Calculated properties

The Zr–S complex (Zr_Si–S_O) in α-quartz SiO₂ (total spin moment of 1 μB in the -1 charge state and 0 μB in the -2 charge state) was studied in HISS (remark: it has rearranged away from the named sites; this method missed its lab check), where its (1-/2-) double acceptor level above the valence band equals 8.07 eV and its (1-/2-) double acceptor level below the conduction band equals 0.90 eV.
Within r2SCAN on HSE06 geometries, the W–Si complex (W_Hf–Si_Hf) in ordered Hf₀.₅Zr₀.₅O₂ (Pc) (polar orthorhombic phase, Hf and Zr in alternate (001) planes, charge -1, spin 3/2, about C1 symmetry, nucleus: O with 1 Zr at 2.09 Å, 1 W at 2.13 Å and 1 Hf at 2.14 Å, 2.13 Å from the atom with the most spin) (remark: the sign means little, as η is near 1) is found to have an e²qQ/h for ¹⁷O of -1.90 MHz.
a restructured bare (001) surface of monoclinic ZrO₂ following exchange of 5.6 oxygen atoms per nm² for 2 Br apiece (surface area of 1.07 nm² per cell) was studied in r2SCAN+rVV10 (remark: a rebuilt layer, which a real surface needn't reach), where its shift of the vacuum level from the unmodified surface, relative to the potential deep in the slab equals 0.71 eV.
A surface Cu atom (bonded to H and O; 1.1 Å below the adsorbate-free surface's top heavy atom; one of 3 alike) beside reacted trisilylamine (split into H8NSi3 (on Cu and O) and H (on Cu)) on bare (111) face of Cu₂O (surface coverage 0.81 nm⁻²) was studied in PBEsol ΔSCF on r2SCAN+rVV10 geometries (remark: its lab check passed, but had no case like this; another termination may be more stable; the surface is metastable, as it has a lower form; other products may be lower; less sure for a transition metal in a compound), where its ΔBE(Cu 2p3/2) vs. the substrate peak equals 0.60 eV.
Within r2SCAN ΔSCF on r2SCAN+rVV10 geometries, a Si atom (bonded to 3 O and C, and to O of the surface) of intact adsorbed Si(nPr)(OMe)3 on hydroxylated anatase TiO2(001), with 4.7 terminal OH per nm² (coverage 0.78 per nm²) (remark: its lab check passed, but had no case like this; the real surface's full reconstruction is left out) is found to have an EB(Si 2p3/2) (adsorbate-free surface E_vac = 0, calibrated to one experimental line) of 107.41 eV.
A surface Hf atom (bonded to 3 O, 3 F and H, and to C and Zn of the adsorbate; 2.6 Å below the adsorbate-free surface's top heavy atom) beside intact adsorbed ZnEt2 on amorphous HfO₂ with a surface fluorine density of 6.7 nm⁻² (surface coverage 0.84 nm⁻²) was studied in r2SCAN+rVV10 (remark: one small patch, and a learned potential made the glass; the surface is metastable, as it has a lower form; a bond of the surface opens), where its Hf(surface)-Zn(adsorbate) bond distance equals 2.94 Å.
CH₃CHCH₂* → CH₃CHCH* + H*, Al/Cu-terminated η2-CuAl(001), axes b < c < a was studied in rev-vdW-DF2 (remark: not checked against measurements), where its reaction energy with each species adsorbed separately equals 0.72 eV.
An In atom (bonded to 6 O; 3.96 Å from the defect) at an O vacancy (charge +2; the missing O was bonded to 4 Zn; nearest metals Zn at 2.3 Å, Zn at 2.4 Å, Zn at 2.4 Å, Zn at 3.3 Å and Zn at 3.4 Å) in amorphous InGaZnO4 was studied in r2SCAN (remark: not checked against measurements; a learned potential made the glass; without the cell's charged background, about 0.2 eV higher per unit of positive charge; with the core hole its sign may differ), where its initial-state chemical shift of the In 1s binding energy from its mean in the defect-free film equals -0.20 eV and its initial-state contribution to the In 1s binding energy shift, referenced to the same atom with no defect present equals 0.06 eV.
The ligand transfer O* + BBr3 → O-BBr2* + Br*, which hands Br to a top Al atom (originally bonded to 3 O) on bare a-Al₂O₃ (surface area of 1.11 nm² per cell) was studied in r2SCAN+rVV10 (remark: one patch of a glass that a learned potential made), where its ΔZPE of adsorption before reaction equals 0.03 eV and its ZPE correction to the reaction energy (separated reactants → product) equals 0.04 eV.
The etch step (*N)3Si(NH2) + HF(g) + NH3(g) → (*N)2SiF(NH2) + *NH + NH3(g) (HF breaking the Si-N back bond, with NH3 as the proton's relay) on β-Si₃N₄(101̄0) surface with 4.5 NH₂ groups and 4.5 NH groups per nm² (simulation cell of 1.32 nm²) was studied in r2SCAN+rVV10, where its zero-point contribution to the pre-reaction co-adsorption energy of the two molecules equals 0.15 eV and its ZPE correction to the reaction energy (separated reactants → separated products) equals 0.11 eV.
decomposition of adsorbed Al(C₂H₅)₃I to adsorbed Al(C₂H₅)₂I and adsorbed C₂H₅ on Al/Sc-terminated Al₃Sc(111) was studied in harmonic transition-state theory on r2SCAN+rVV10//rev-vdW-DF2 (remark: the same calculation in rev-vdW-DF2 missed its lab check on barriers; the barrier may be far too high, as the top wasn't joined to the reactant; no saddle, as the path falls straight to the products), where its log₁₀ of the forward rate constant kf (s⁻¹) at 200 °C equals 6.8, its log₁₀ of the forward rate constant kf (s⁻¹) at 300 °C equals 7.6 and its log₁₀ of the forward rate constant kf (s⁻¹) at 400 °C equals 8.1.
Within LC-ωPBE-D3(BJ)/SMD//B3LYP-D4, the aqueous cleavage of the Si-H bond of Si(SiH3)3-H (a cluster model of silicon) by HF2⁻ (1 further explicit water, etchant at 1 mol/L, associative path) (remark: this method missed its lab check; rough, as its top isn't a saddle; with so few waters the barrier may be far off) is found to have a ΔG‡ at 25 °C (maximum rise in G from the reactants or any prior minimum) of 97.1 kJ/mol and a log₁₀(k_TST/s⁻¹) per bond (25 °C, [etchant] = 1 M) of -4.2.